Calculated properties

HISS predicts that Zr3NbTi4Ge4 (space group Amm2) (remark: doubtful: this method may have relaxed the cell to another structure than the given one) has a ΔE_mix vs. I4/mmm NbTiGe and I4/mmm ZrTiGe of 3.816 meV per atom.